compound  space group  case  method  surface energy [J/m2]
rhombohedral K1 S2 Ti1 (11-20) surface  R3m  film 5.3 angstroms in thickness  PET-OMAD-S (machine-learned potential)  0.5